DFT results

Crystal & Space group & Functional & ΔH$_f$ [eV atom⁻¹] \\
\hline
orthorhombic Sn$_5$Au$_3$Sr$_2$ & Cmc2$_1$ & r2SCAN+rVV10 & -0.49 \\